{"compound": "PH3(a) → PH2(a) + H(a) on the (110) face of CsCl-prototype RuSi terminated by both Ru and Si", "method": "r2SCAN+rVV10//rev-vdW-DF2", "remark": "the same calculation in rev-vdW-DF2 missed its lab check; the saddle is mainly another motion than the bond's breaking", "activation energy (E_a) relative to the adsorbed reactant state [eV]": 0.25, "saddle-point energy with respect to the gaseous reactant [eV]": -1.37}
{"compound": "gas-phase reaction ZrBr4 + HF → ZrFBr3 + HBr", "method": "CCSD(T)//PBE0-D3(BJ)", "remark": "not checked against measurements; the barrier from the reactants' complex may be much higher", "apparent enthalpy barrier of the single step at 298 K, relative to infinitely separated reactants [kJ mol⁻¹]": 11.1}
{"compound": "a shorted capacitor of tetragonal (P4mm) KNbO3 (001) between Pt(001) electrodes", "system": "17 cation planes thick, ending in KO, fcc Pt strained to fit the film, abrupt single-domain model", "method": "LDA on r2SCAN+rVV10 geometries", "remark": "not checked against measurements; a band edge may be pinned at the Fermi level", "through-thickness electric field in the film (positive along P, negative against it) [MV/cm]": -2.4}
{"compound": "monoclinic HfO2", "system": "interstitial B (B_i), net spin 1 μB at charge -2 and 0 μB at charge -3, in a metastable form at charge -3", "method": "HSE06 hybrid DFT", "remark": "one charge is never the lowest (negative U); such barriers missed their lab check, and real ones can be far lower", "classical barrier for electron capture at charge state -2 (configuration-coordinate diagram) [eV]": 0.00, "nonradiative electron capture barrier in the Marcus approximation, charge state -2 before capture [eV]": 0.00}
{"compound": "Mo", "space_group": "#229", "system": "S at a vacancy trap site", "method": "RPBE on rescaled r2SCAN geometries", "remark": "not checked against measurements", "common logarithm of the vacancy content per matrix atom that puts half of the S in S–vacancy complexes at 100 °C": -73.2, "common logarithm of the vacancy content per matrix atom that puts half of the S in S–vacancy complexes at 400 °C": -41.3, "common logarithm of the vacancy content per matrix atom that puts half of the S in S–vacancy complexes at 800 °C": -26.5}
{"compound": "H_i defect in amorphous In-Ga oxide, cation ratio In:Ga = 2:1", "system": "180-atom sample no. 8, Fermi level at the conduction band minimum, against ½H2", "method": "DD-PBE0", "remark": "a learned potential made the glass; the activation energy is too high, to judge by measurements", "E_f + E_m (lowest formation energy, long-range migration barrier), q = +1 [eV]": 0.47}
{"compound": "process e⁻ + SeCl(NH2) → SeCl + NH2⁻ (dissociative attachment, gas phase)", "method": "B2GP-PLYP-D3(BJ)//ωB97X-D3(BJ)", "remark": "not checked against measurements", "thermochemical onset at 0 K [eV]": 1.90}
{"compound": "clean Cu(111)", "system": "reaction C6H13S* → C6H13* + S* at a full inhibitor layer of hexanethiol (bound by HexSH → C6H13S* + ½ H2; 6.1 per nm²), 1.48 nm² cell", "method": "r2SCAN+rVV10", "remark": "this method missed its lab check on layers' densities and losses", "activation energy barrier [eV]": 1.56}
{"compound": "4H-SiC", "system": "C antisite on the Si site neighboring interstitial H (C_Si–H_i), 4H polytype, charge 0, spin 1/2, on the hexagonal site of Si, about Cs symmetry, nucleus: Si with 4 C at 1.88 to 1.90 Å, 2.62 Å from the atom with the most spin, mean of 2 alike", "method": "PBEsol on HSE06 geometries", "Voronoi atomic spin population ρ [electrons]": 0.038}
{"compound": "CH2Cl + F⁺ dissociation channel of isolated CH2FCl⁺", "method": "ωB97M-V//ωB97X-D3(BJ)", "remark": "not checked against measurements", "dissociation energy D_0 [eV]": 10.64}
{"compound": "gas-phase reaction Mo(NtBu)2(NMe2)2 + HF → Mo(NtBu)2F(NMe2) + HNMe2", "method": "PBE0-D3(BJ)", "remark": "not checked against measurements; the reactants first form a complex; the barrier from the reactants' complex may be much higher", "apparent enthalpy barrier of the single step at 298 K, relative to infinitely separated reactants [kJ mol⁻¹]": -25.6, "Eyring activation entropy of one step at 298 K and 1 bar, with separated reactants as reference [J/(mol K)]": -153}
{"compound": "reaction AlBr* → Al* + Br* on Al-terminated γ-TiAl(110)", "method": "optB88-vdW//rev-vdW-DF2", "remark": "the same calculation in rev-vdW-DF2 missed its lab check", "activation energy (E_a) relative to the adsorbed reactant state [eV]": 0.86, "saddle-point energy with respect to the gaseous reactant [eV]": -1.43}
{"compound": "the fcc Cu(111) / 2 atomic planes of bcc W(110) / fcc Cu(111) junction", "system": "listed from the bottom up, matched at 9:7:9 surface cells, strained by up to 1.7%, each crystal's close-packed rows turned from the last one's by 7° then 7°, the two leads aligned", "method": "r2SCAN + Landauer transport", "remark": "this method missed its lab check on sharp joins of pure metals; an idealized interface", "RA [fΩ m²]": 0.757, "mean electron reflection probability [%]": 45.8, "areal Landauer conductance [×10¹⁵ S/m²]": 0.6044}
{"compound": "NH2/NH-terminated β-Si3N4(0001) (6.0 NH2 nm⁻², 6.0 NH nm⁻²)", "system": "loss peak (mostly the scissor of NH2 bonded to Si) in the infrared difference spectrum (after less before, reacting groups only, field normal to the surface, 20 cm-1 line width) of the step N-H* + Hf(NEtMe)4 → N-Hf(NEtMe)3* + HNEtMe, 1.5 nm² cell", "method": "r2SCAN+rVV10", "remark": "not checked against measurements; the product may have lower forms", "per-cell reduction in infrared intensity I_IR, from peak height as a single-line equivalent [km/mol]": 120}
{"compound": "aqueous cleavage of the Si-B bond of SiH2(OH)-BH3⁻ (a cluster model of boron-doped silicon) by water", "system": "3 further explicit waters, in pure water, direct path with no adduct", "method": "ωB97M-V/C-PCM//B3LYP-D4", "remark": "this method missed its lab check", "ΔG(separated reactants → reactant complex) at 25 °C [kJ mol⁻¹]": 11.5, "G(TS1) − G(separated reactants) for H transfer at 25 °C [kJ mol⁻¹]": 143.8, "Gibbs free energy of the intermediate (bond intact) relative to the separated reactants at 25 °C [kJ mol⁻¹]": 40.8, "Gibbs energy of the second transition state relative to the separated reactants (Si-O forms and Si-B breaks, 25 °C) [kJ/mol]": 51.2, "G(product complex) − G(separated reactants) at 25 °C [kJ mol⁻¹]": -84.8}
{"compound": "PSG with a 1:8 P:Si atomic ratio (modeled as Si32P4O74)", "system": "one CO2 molecule, at one cell's bottleneck, in a ring of 8 Si, 2 P and 10 O atoms, centred 2.21 Å from the nearest atom of the undisturbed glass, closest contact C to O 2.60 Å", "method": "r2SCAN on r2SCAN+rVV10 geometries", "remark": "not checked against measurements; the glass is a bond-switching model", "E_a for permeation (highest transition state on the easiest route through the glass vs. the free gas) [eV]": 0.86, "bottleneck energy of the easiest diffusion path through the glass, relative to the most stable site [eV]": 0.96}
{"compound": "hydroxylated wurtzite ZnO(0001), with 5.6 bridging OH per nm²", "system": "surface Zn atom (bonded to 5 O; 1.0 Å below the adsorbate-free surface's top heavy atom; one of 2 alike) beside the adsorbed product of the step OH* + aniline → NHPh* + H2O, coverage 0.92 per nm²", "method": "HSE06 ΔSCF on r2SCAN+rVV10 geometries", "remark": "the slab has an unscreened polarization field; the slab's own field lowers the top's lines by roughly 0.2 eV against the substrate's; its calibration, in a metal, may not carry over; the product may have lower forms", "Zn 2p3/2 binding energy (referenced to the vacuum level of the adsorbate-free surface, calibrated to one measured line) [eV]": 1024.20}
{"compound": "interstitial H in a stack of amorphous ZrO2 between Pt(111) electrodes", "system": "7.8 Å from the electrode's outer plane at interface 2, in the amorphous ZrO2, 9.9×10¹³ per cm²", "method": "r2SCAN meta-GGA", "remark": "one site in one model", "defect charge state q at the Fermi level of the electrode [e]": 1, "electron transfer to the electrode from the defect (QTAIM/Bader), number of electrons": 0.40, "Q_Bader(H) [e]": 0.61, "H–O bond length, the shortest bond of the H atom [Å]": 0.970}
{"compound": "amorphous In-Ga-Zn oxide (In:Ga:Zn = 2:1:2)", "system": "O atom (bonded to 1 Ga and 3 Zn at 1.91 to 2.05 Å), defect-free, quenched sample 2", "method": "r2SCAN with semicore states", "remark": "such values missed their lab check; a learned potential made the glass", "electric quadrupole coupling constant C_Q of the O-17 nucleus [MHz]": -1.35}
{"compound": "amorphous In-Ga-Zn oxide (In:Ga:Zn = 1:1:2)", "system": "O atom (bonded to 1 In, 1 Ga and 1 Zn at 1.83 to 2.12 Å), defect-free, quenched sample 3", "method": "r2SCAN with semicore states", "remark": "such values missed their lab check; a learned potential made the glass", "electric quadrupole coupling constant C_Q of the O-17 nucleus [MHz]": 5.62}
{"compound": "V_O defect in amorphous InGaZnO4 generated with a cooling rate of 270 K/ps", "system": "Fermi level at the conduction band minimum, against ½O2", "method": "HISS", "remark": "a learned potential made the glass; not checked against measurements", "std. dev. of formation energy over sites, q = +2 [eV]": 0.79}
{"compound": "O-loss channel forming ReOBr⁻ in DEA to gaseous ReO2Br", "method": "ωB97M-V//ωB97X-D3(BJ)", "remark": "not checked against measurements", "thermochemical onset at 0 K [eV]": 4.45}
{"compound": "amorphous oxide with a metal composition of In:Ga:Zn = 10:1:1", "system": "O atom (neighbours Ga at 1.90 Å (which has 5 O), Zn at 2.07 Å (5 O), In at 2.20 Å (6 O), In at 2.27 Å (7 O)), defect-free, quenched sample 3, 1 eV broadening, energy scale calibrated to ZnO's measured peak", "method": "r2SCAN with a full core hole", "remark": "not checked against measurements; a learned potential made the glass", "maximum cross-section σ_max of the 1st of 3 O K-edge absorption peaks [Mb]": 0.83, "σ_abs at O K-edge peak 2 of 3 [Mb]": 0.80, "σ_abs at the 3rd of 3 O K-edge peaks [Mb]": 0.82}
{"compound": "IrAl", "space_group": "#221", "system": "free-standing [110] nanowire (d = 0.49 nm), 6 atoms per repeat, as Al3Ir3", "method": "r2SCAN meta-GGA", "remark": "magnetic here, unlike the bulk, perhaps spuriously", "mean relative bond-length change Δd/d_0 on relaxing the ideal bulk-truncated structure [%]": -5.0, "greatest width of the nanowire between atomic centres [Å]": 3.9}
{"compound": "B-Ta2O5", "system": "interstitial F (F_i)", "method": "r2SCAN with HSE06 band edges", "remark": "a lower state may be missing; the guest may have taken a host atom's site; the host's gap is unsure; the carriers probably lie mostly on the host's atoms", "(2+/3+) defect level above the top of the valence band [eV]": 1.21, "(2+/3+) defect level below the bottom of the conduction band [eV]": 3.54, "(+/2+) defect level above the top of the valence band [eV]": 1.45, "(+/2+) defect level below the bottom of the conduction band [eV]": 3.29, "(-/+) defect level above the top of the valence band [eV]": 2.01, "(-/+) defect level below the bottom of the conduction band [eV]": 2.73}
{"compound": "LuOCl⁻(g) → LuCl⁻(g) + O(g)", "method": "ωB97M-V//ωB97X-D3(BJ)", "remark": "not checked against measurements", "dissociation energy D_0 [eV]": 6.86}
{"compound": "polar orthorhombic Hf0.5Zr0.5O2 (space group 29) with cation-site Cd at 3.12% and compensating O vacancies on 1.56% of the O sublattice", "system": "stress-free, one quasi-random Zr16Hf15CdO63 cell, uniform polarization reversal with oxygen crossing the cation planes, through Pbcm", "method": "DFT (PBEsol)", "remark": "the same calculation in r2SCAN+rVV10 missed its lab check; real films switch at far lower fields", "intrinsic coercive field from the maximum slope of the switching path, forward [MV/cm]": 16.7, "intrinsic coercive field from max. dE/dP along the path, backward switching [MV/cm]": 16.7}
{"compound": "hexagonal wurtzite Al0.75Sc0.25N(0001) slab between the Zr-terminated (111) surfaces of two ZrN electrodes shorted together", "system": "8 cation planes thick, ordered alloy with zigzag chains of the rarer cation, rock-salt ZrN strained to fit the film, abrupt single-domain model, at the interface that the polarization points away from", "method": "r2SCAN+rVV10", "remark": "not checked against measurements", "density of atomic contacts across the interface between film-side Sc and electrode-side Zr [per nm²]": 8.4, "smallest interatomic separation between film-side Sc and electrode-side Zr [Å]": 3.03, "average Sc–Zr contact length (Sc in the film, Zr in the electrode) [Å]": 3.06}
{"compound": "inward diffusion of C at the Pd(100) surface", "system": "1.6 C atoms/nm², from its most stable site on the surface to that up to 2.15 Å deep", "method": "r2SCAN+rVV10 + harmonic transition-state theory on rescaled rev-vdW-DF2 geometries and vibrations", "common logarithm of the first-order rate constant (s⁻¹) at 200 °C": -2.3, "common logarithm of the first-order rate constant (s⁻¹) at 300 °C": 0.4, "common logarithm of the first-order rate constant (s⁻¹) at 400 °C": 2.2}
{"compound": "dissociative ionization of gaseous MoOCl(NH2) into MoO(NH2) + Cl⁺ + 2 e⁻ by electron impact", "method": "B2GP-PLYP-D3(BJ)//ωB97X-D3(BJ)", "remark": "not checked against measurements; a ground state's spin is unsure", "thermochemical onset at 0 K [eV]": 17.35}
{"compound": "CaIn", "space_group": "#139", "system": "r2SCAN structure", "method": "PBEsol + Boltzmann transport with a constant mean free path", "remark": "the same calculation in r2SCAN missed its lab check; a component's sign depends on the scattering that is assumed; so anisotropic that a polycrystal's value can lie far from the mean", "ordinary Hall coefficient R_0 at 295 K in a weak field parallel to a (negative for electron-like carriers) [×10⁻¹⁰ m³/C]": 2.88, "low-field ordinary Hall coeff. (295 K, B ∥ c, n-type negative) [×10⁻¹⁰ m³/C]": 1.74, "ordinary Hall coefficient R_0 in the weak-field limit at 295 K, averaged over directions (negative for electron-like carriers) [×10⁻¹⁰ m³/C]": 2.50}
{"compound": "Co", "space_group": "#194", "system": "(0001) cleavage with S replacing Co atoms at the fracture plane, 4.78 S per nm² or 1 per 4 primitive cells of the plane, neutral cell, cut between atomic planes 1.98 Å apart", "method": "DFT (PBEsol)", "remark": "this method missed its lab check", "E_seg per S atom (bulk → relaxed cleavage surface, negative values weaken cohesion) [eV]": -1.57, "change in relaxed work of separation ΔW_sep/W_sep,0 relative to the pure crystal [%]": -23.7}